Computed values

At the TASK level, a Si dangling bond (backed by two Si and one Ge) with N in place of the Si near the interface of HfO2/SiO2 on Si0.5Ge0.5(001) strained to Si (0.6 Å into the Si0.5Ge0.5 from interface 1, the upper (001) face of Si0.5Ge0.5 against SiO2) (remark: one site in one model; shallow levels aren't counted) shows a preferred charge state in the p-type limit (Fermi level at the Si0.5Ge0.5 VBM) of 0.00 e and a stable charge q at the Si0.5Ge0.5 conduction-band edge Fermi level position of -2 e.
According to TASK, near-interface V_Ge in a SiO2/Si0.5Ge0.5(001) stack (Si0.5Ge0.5 strained to the Si lattice) (2.0 Å into the Si0.5Ge0.5 from interface 2, at a site bonded to 1 Ge + 3 Si) (remark: one site in one model; shallow levels aren't counted; the defect moves or rebonds away from this site; includes a wider rearrangement of the stack) has a preferred charge state in the p-type limit (Fermi level at the Si0.5Ge0.5 VBM) of 0.00 e and a stable charge q at the Si0.5Ge0.5 conduction-band edge Fermi level position of -1 e.